First-principles data

Q: What does DFT (r2SCAN) give for GaZr₃C₂ (space group P6₃/mmc)?
A: The percentage change in lattice constant a for a volume change of 1% is 0.30 and the Δc/c0 in percent at a ΔV/V0 of 1% is 0.40.

Task: estimate the r2SCAN+rVV10 result for rubidium arsenide (space group P6₃/mmc).
Answer: percentage change in lattice constant a for a volume change of 1% 0.33 and Δc/c0 in percent at a ΔV/V0 of 1% 0.35

Q: What does DFT (r2SCAN) give for MoZnBa₂N₄ (space group Pmmn)?
A: The percentage change in lattice constant a for a volume change of 1% is 0.30, the percent change in lattice parameter b per 1% change in volume is 0.43 and the Δc/c0 in percent at a ΔV/V0 of 1% is 0.28.

Q: What does DFT (r2SCAN) give for dicobalt nitride (space group Pnnm)?
A: The percentage change in lattice constant a for a volume change of 1% is 0.36, the percent change in lattice parameter b per 1% change in volume is 0.30 and the Δc/c0 in percent at a ΔV/V0 of 1% is 0.34.